Simulation summary

## Me2S adsorbed on hydroxylated α-Al2O3(0001), with 15.3 bridging OH per nm², coverage 0.73 per nm², intact
r²SCAN+rVV10 results
E_def(surface): 0.05 eV
adsorbate distortion energy: 0.01 eV
interaction energy of adsorbate and substrate frozen in their adsorbed geometries: -0.59 eV
adsorption energy contribution from nonlocal vdW correlation: -0.24 eV

## aniline adsorbed on Si(111), with one Cl on each top Si atom, coverage 0.87 per nm², intact
r²SCAN+rVV10 results
E_def(surface): 0.00 eV
adsorbate distortion energy: 0.00 eV
interaction energy of adsorbate and substrate frozen in their adsorbed geometries: -0.40 eV
adsorption energy contribution from nonlocal vdW correlation: -0.27 eV

## adsorbed O atom on Ge(100)-2×1 with each dimer capped by one SH and one H and all SH groups along one side of the row, coverage 0.78 per nm²
r²SCAN+rVV10 results
remark: a bond of the surface opens
E_def(surface): 0.88 eV
interaction energy of adsorbate and substrate frozen in their adsorbed geometries: -6.30 eV
adsorption energy contribution from nonlocal vdW correlation: -0.09 eV
ΔE_ZPE on adsorption: 0.08 eV
harmonic wavenumber of the highest-frequency adsorbate mode: 780 cm^-1

## CF3COOH adsorbed on bare Cu(111), coverage 1.14 per nm², intact
r²SCAN+rVV10 results
E_def(surface): 0.05 eV
adsorbate distortion energy: 0.07 eV
interaction energy of adsorbate and substrate frozen in their adsorbed geometries: -0.71 eV
adsorption energy contribution from nonlocal vdW correlation: -0.26 eV

## Si2Cl6 on the bare MgO(100) surface, coverage 0.71 per nm², intact
r²SCAN+rVV10 results
remark: a bond of the surface opens
E_def(surface): 1.54 eV
adsorbate distortion energy: 3.42 eV
interaction energy of adsorbate and substrate frozen in their adsorbed geometries: -6.75 eV
adsorption energy contribution from nonlocal vdW correlation: -0.59 eV

## EtOH adsorbed on Ru(0001), with a full layer of H in fcc hollows, coverage 0.99 per nm², intact
r²SCAN+rVV10 results
E_def(surface): 0.01 eV
adsorbate distortion energy: 0.00 eV
interaction energy of adsorbate and substrate frozen in their adsorbed geometries: -0.40 eV
adsorption energy contribution from nonlocal vdW correlation: -0.25 eV

## HCOOH adsorption complex on Si0.5Ge0.5(100)-(2x1) at an hydrogen coverage of one atom per dimer atom, coverage 0.82 per nm², intact
r²SCAN+rVV10 results
remark: one random arrangement of the alloy; at best metastable, as a reacted form is lower in r2SCAN+rVV10
E_def(surface): 0.01 eV
adsorbate distortion energy: 0.01 eV
interaction energy of adsorbate and substrate frozen in their adsorbed geometries: -0.35 eV
adsorption energy contribution from nonlocal vdW correlation: -0.17 eV
ΔE_ZPE on adsorption: 0.02 eV
harmonic wavenumber of the highest-frequency adsorbate mode: 3509 cm^-1

## SiF4 adsorbed on non-crystalline SiO2 after drying, with strained, exposed Si atoms and 1.4 free OH per square nanometre, coverage 0.69 per nm², intact
r²SCAN+rVV10 results
remark: one small patch, and a learned potential made the glass; the surface is metastable, as it has a lower form; at best metastable, as a reacted form is lower in r2SCAN+rVV10
E_def(surface): 0.01 eV
adsorbate distortion energy: 0.03 eV
interaction energy of adsorbate and substrate frozen in their adsorbed geometries: -0.59 eV
adsorption energy contribution from nonlocal vdW correlation: -0.26 eV
ΔE_ZPE on adsorption: 0.02 eV
harmonic wavenumber of the highest-frequency adsorbate mode: 1024 cm^-1

## SiCl2 on the bare TiN(100) surface, coverage 0.86 per nm², intact
r²SCAN+rVV10 results
E_def(surface): 0.49 eV
adsorbate distortion energy: 0.15 eV
interaction energy of adsorbate and substrate frozen in their adsorbed geometries: -3.27 eV
adsorption energy contribution from nonlocal vdW correlation: -0.39 eV
ΔE_ZPE on adsorption: 0.05 eV
harmonic wavenumber of the highest-frequency adsorbate mode: 663 cm^-1

## AsH3 adsorbed on amorphous Si3N4 with 4.3 NH2 and 4.3 NH per nm², coverage 0.86 per nm², intact
r²SCAN+rVV10 results
remark: one small patch, and a learned potential made the glass; the surface is metastable, as it has a lower form
E_def(surface): 0.02 eV
adsorbate distortion energy: 0.00 eV
interaction energy of adsorbate and substrate frozen in their adsorbed geometries: -0.38 eV
adsorption energy contribution from nonlocal vdW correlation: -0.20 eV
ΔE_ZPE on adsorption: 0.05 eV
harmonic wavenumber of the highest-frequency adsorbate mode: 2212 cm^-1

## adsorption of NH3 on GaAs(100)-(2×2) with As–As dimers, each bonded to one H, coverage 0.78 per nm², intact
r²SCAN+rVV10 results
E_def(surface): 0.01 eV
adsorbate distortion energy: 0.00 eV
interaction energy of adsorbate and substrate frozen in their adsorbed geometries: -0.35 eV
adsorption energy contribution from nonlocal vdW correlation: -0.12 eV
ΔE_ZPE on adsorption: 0.04 eV
harmonic wavenumber of the highest-frequency adsorbate mode: 3570 cm^-1

## SiH2 adsorbate on the clean (110) surface of molybdenum, coverage 0.89 per nm², intact
r²SCAN+rVV10 results
remark: at best metastable, as a reacted form is lower in r2SCAN+rVV10
E_def(surface): 0.13 eV
adsorbate distortion energy: 0.21 eV
interaction energy of adsorbate and substrate frozen in their adsorbed geometries: -5.18 eV
adsorption energy contribution from nonlocal vdW correlation: -0.23 eV
ΔE_ZPE on adsorption: 0.10 eV
harmonic wavenumber of the highest-frequency adsorbate mode: 2175 cm^-1